Computed values

Q: What does HSE06 hybrid DFT give for O vacancy in amorphous SnO2 (mean over sites) (remark: this method failed its lab check; a learned potential made the glass; only 1 of 6 sites gave a value)?
A: The effective correlation energy U (charge +1) is -0.44 eV.

Q: What does HSE06 hybrid DFT give for an Os dopant on a Ti site (Os_Ti) in a-O0.6667Ti0.3333 (site-to-site average) (remark: this method failed its lab check; a learned potential made the glass)?
A: The effective correlation energy U (charge +1) is 0.86 eV, the effective correlation energy U (charge 0) is 0.60 eV and the effective correlation energy U (charge -1) is 0.25 eV.